InGaZnO4 in the amorphous phase, Zn atom (bonded to 4 O; 3.91 Å from the defect) at interstitial H (charge -1; as a hydroxyl; nearest metals Ga at 2.4 Å, Ga at 2.5 Å, Zn at 2.8 Å, Ga at 2.9 Å and Ga at 3.1 Å); LAK on r2SCAN geometries (remark: such values missed their lab check; a learned potential made the glass; metals trap two of the electrons, and in HSE06 such forms are almost never as stable as charge +1); C_Q(⁶⁷Zn) 23.5 MHz